First-principles data

With PBEsol+DMFT, we obtain for S<sub>4</sub>Sn<sub>3</sub>Te<sub>4</sub>V (#156) a largest long-lived d-shell local moment in the paramagnetic state of 1.615 μB and a maximum equal-time d-shell moment of 2.375 μB.

Calculations on Br<sub>5</sub>ClHgInTl (#1) with PBEsol (remark: doubtful: this method may have relaxed the cell to another structure than the given one) yield a directional harmonic mean hole mass ⟨1/m<sub>h</sub>*⟩⁻¹ of 0.797 m_e, a shear modulus (VRH average) of 4.88 GPa and a VRH Young's modulus of 13.34 GPa.

Calculations on the (10-10) Al<sub>3</sub>Hf<sub>3</sub>PdRh<sub>2</sub> surface (#189) (12.3 Å film) with PET-OMat-S (machine-learned potential) yield a surface energy γ of 1.84 J/m².

Calculations on W3Pt (Pm-3n) with LDA yield a mean density of states in a window of roughly ±0.4 eV centred on E<sub>F</sub> of 0.881 states/eV per atom.